With r2SCAN meta-GGA, we obtain for tetragonal Cu6 Sb1 in P4/mmm, No. 123 a V/N of 13.9 Å³/atom. With r2SCAN+rVV10, we obtain for monoclinic Pb2 Te4 Tl1 Y1 in P2/m, No. 10 a mass per unit volume of 7.50 g/cm3 and an E_coh of 3.67 eV per atom. With r2SCAN meta-GGA, we obtain for NbSb2 in C2/m a heat of formation of -0.32 eV per atom. With linear response in PBEsol, we obtain for cubic Cu2 Zn1 Zr1 in Fm3̄m, No. 225 an EPC constant λ of 0.34. Calculations on orthorhombic Ge1 Hg1 Na2 in Cmcm, No. 63 (element: Na) with PET-OMAD, harmonic, on a structure that the potential relaxed and DFT didn't yield a one-dimensional root-mean-square displacement of sodium at 298 K (MLIP) of 0.177 Å. With r2SCAN+rVV10, we obtain for NaLaOS in P4/nmm (remark: without LO-TO splitting) a highest phonon wavenumber at q = 0 (without LO–TO splitting) of 487 1/cm. Calculations on orthorhombic Ag1 K2 Nb1 S4 in Fddd, No. 70 with r2SCAN+rVV10 (remark: without LO-TO splitting) yield a highest phonon wavenumber at q = 0 (without LO–TO splitting) of 449 1/cm. Measurements on Ta2C (P-3m1) find a linear thermal expansion coefficient of 7.8 10⁻⁶/K. With r2SCAN, fully quasi-harmonic, we obtain for anti-CdI2-type Ta₂C a r2SCAN full-QHA average linear CTE at 300 K of 4.5 10⁻⁶/K.